GdIn12Al3F24 (space group #69)
functional: DFT-r2SCAN
ΔE_f: -2.62 eV per atom

Pb3Zr2TiO12 (space group #13)
functional: r2SCAN+rVV10
shear modulus G: 61 GPa
E: 160 GPa

LiCaB9 (space group #123)
functional: DFT-r2SCAN
V/N: 9.9 Å³/atom

Li2CaZrF8 (space group #82)
functional: r2SCAN+U, scaled to measurement
r²SCAN+U emission energy E_em of Mn²⁺: 2.53 eV

NdPaO4 (space group R-3m)
functional: r2SCAN (on a learned potential's structures, which DFT didn't relax again where its forces were small, with any size correction from that potential's own relaxations)
interstitial Cu migration barrier along the lowest-energy path: 1.91 eV

LiZr2N3 (space group #71)
functional: DD-r2SCANH with spin-orbit coupling
lowest direct band-to-band transition energy minus band gap in DD-r2SCANH: 0.12 eV

Si15O8N14 (space group Cc)
functional: DFT-r2SCAN
theoretical density: 2.80 g/cm³
formation energy ΔE_cp relative to the most competing phases: 22 meV atom⁻¹
E_coh: 6.13 eV per atom

RbLa3Te4 (space group #194), (0001) face
functional: r2SCAN+rVV10
surface energy σ: 0.46 J/m^2

Sc2W5B7 (space group Cmcm), (151) surface
functional: DFT-r2SCAN
work function φ: 4.42 eV

CaAg2Sn2Cl8 (space group Pnn2), carriers: holes
functional: HSE06 with spin-orbit coupling where it matters, averaged at 300 K, over all directions
direction-averaged hole mass from HSE06: 0.60 m0

Nb5Sb4 (space group #87)
functional: DFT-r2SCAN
shear modulus G: 51 GPa
E: 130 GPa

LiAlSi2As4 (space group #7)
functional: DFT-r2SCAN
V/N: 21.8 Å³/atom

Y4O3N2 (space group #63), (001) face
functional: DFT-r2SCAN
remark: may be polar
surface energy σ: 1.37 J/m^2

ScPtP (space group Pnma), (210) surface
functional: DFT-r2SCAN
work function φ: 3.96 eV

Ga2Al4O9 (space group C2/c)
functional: DFT-HSE06
theoretical min. direct gap: 6.68 eV
theoretical E_g (with SOC): 6.50 eV
theoretical density: 4.89 g/cm³
formation energy ΔE_cp relative to the most competing phases: 21 meV atom⁻¹

Li7BaBi (space group #156)
functional: DFT-PBEsol
V/N: 24.8 Å³/atom